compound	system	theory	remark	result
TiN(111), with a full layer of O in the places of the next N, and H on one O in three	reaction O-H* + Ru(C6H6)(chd) → O-Ru(chd)(C6H6·H)* (Ru(C6H6)(chd) = (benzene)(1,3-cyclohexadiene)ruthenium), 0.93 nm² cell	RPBE//r2SCAN+rVV10	not checked against measurements	reaction energy (from the separated reactants to the adsorbed products) 2.29 eV
bare Cu(111)	reaction Ru(dmpd)2 → C14H21Ru* + H* (by C-H scission; Ru(dmpd)2 = bis(2,4-dimethylpentadienyl)ruthenium) at a full inhibitor layer of butanethiol (bound by BuSH → C4H9S* + ½ H2; 6.1 per nm²), less one molecule per cell,, 1.48 nm² cell	optB88-vdW//r2SCAN+rVV10	not checked against measurements; a product has no bond to the surface, and might desorb; a surface atom is drawn up, over an unknown barrier	reaction energy (from the separated reactants to the adsorbed products) 1.24 eV
a-HfO2 (6.7 OH/nm²)	reaction O-H* + HfCp(OMe)3 → O-Hf(C5H5)(OMe)2* + MeOH (HfCp(OMe)3 = (cyclopentadienyl)trimethoxohafnium) at a full inhibitor layer of acetic acid (bound by AcOH + OH* → C2H3O2* + H2O; 6.7 per nm²), less one molecule per cell,, 1.19 nm² cell	HSE06-D3(BJ)//r2SCAN+rVV10	not checked against measurements; one patch of a glass that a learned potential made; other bonds change too	reaction energy (from the separated reactants to the separated products) -0.03 eV
methylated amorphous SiO2 (a model of SiOCH), with 2.8 Si-CH3 and 1.4 OH per nm², carrying the product of O-H* + Mo(C6H6)2 → O-Mo(C6H6)(C6H6·H)*	reaction Mo(C6H6)(C6H6·H)* + H2 → Mo(C6H6·H)(H2)* + C6H6 (with the co-reactant's H-H bond parted), 1.45 nm² cell	r2SCAN+rVV10	not checked against measurements; one patch of a glass that a learned potential made; the slab may have a lower form	reaction energy (from the separated reactants to the separated products) 0.62 eV
amorphous MoO3 slab with a surface OH density of 4.1 per nm², modeling the native oxide on molybdenum	reaction O-H* + Ru(EtCp)2 → O-Ru(EtCp)* + EtCpH (Ru(EtCp)2 = bis(ethylcyclopentadienyl)ruthenium) at a full inhibitor layer of pyridine (bound by pyridine → C5H4N* + H*; 2.0 per nm²), less one molecule per cell,, 1.46 nm² cell	rev-vdW-DF2//r2SCAN+rVV10	not checked against measurements; one patch of a glass that a learned potential made	reaction energy (from the separated reactants to the separated products) 1.15 eV
bare W(110)	reaction Hf(NMe2)4 → Hf(NMe2)3* + NMe2* (Hf(NMe2)4 = tetrakis(dimethylamido)hafnium) at a full inhibitor layer of (3-aminopropyl)triethoxysilane (bound by APTES → SiC7H18NO2* + C2H5O*; 1.3 per nm²), 1.48 nm² cell	rev-vdW-DF2//r2SCAN+rVV10	not checked against measurements; a product has no bond to the surface, and might desorb; the reference layer relaxed to a lower form	reaction energy (from the separated reactants to the adsorbed products) 0.98 eV